Calculated properties

compound, space group, system, method, remark, result
Ga4AlAsSb4, R3m, "Ge substituting for Ga (site 4 of 4), 8.33% Ge", DFT (LDA), -, DOS near E_F (about ±0.4 eV) 0.132 states/eV per atom
AsCu₂Hf₂S₇Sc₂, P2₁/m, middle dopant pair, r2SCAN+SOC, "doubtful: the cell, or its vacuum, may be too small for this result", energy of the pair relative to the two isolated defects -0.232 eV
Ba4Au2S4BrCl, P2/m, -, DFT-PBEsol, doubtful: the cell and its end members may not have kept one structure, ΔH_mix relative to Ba₂AuS₂Br (R3̄m) and Ba₂AuS₂Cl (R3̄m) 1.432 meV atom⁻¹
INU, -, "neutral N monovacancy in a sheet, 24 atoms per supercell, pure elements as reference", DFT-PBEsol, doubtful, defect formation energy 4.21 eV